{"formula": "InAlAsSb", "sg": "P3m1", "xc": "DFT-r2SCAN", "lattice constant a [Å]": 4.331, "unit cell dimension c [Å]": 21.37}